Computed values

compound; space group; system; experimental value; functional; magnetic moment [Bohr magnetons per atom]
Na₂NiV₃O₁₀; Pm; -; -; PBE+U; 0.2
MnPd₂Li; Fm3̄m; -; -; MS2; 1.1
MnZrO2Br2; Pmm2; -; -; LDA+U; 0.0
DyLaRu6C4; P6/mmm; +3.6% biaxial strain in the (11-20) plane, other dimensions held; -; PBE; 0.4
Na₅NiSN₂; P4/mmm; -; -; LDA; 0.1
Nb3MoCo8; P-4m2; -; -; r²SCAN; 1.2
Mo₂Cr₃Ge₃C; P6₃/mcm; -; -; PBE; 0.4
VW2MoS8; P-6m2; -; -; PBE+D3(BJ); 0.1
Gd₃Pt₂Al₂; Pbcm; -; -; PBE+U; 3.3
BaMnSb₂; I4/mmm; [001] axis strained uniaxially by -1.5%; -; optB86b-vdW; 0.0
MoSeO₄; P2/m; at 7.5 gigapascals; -; optB88-vdW+U; 0.0
Ni₃Pt; Fm3̄m; -; Ni0.75Pt0.25 (alloy): saturation moment per atom = 0.44 μB; LDA; 0.0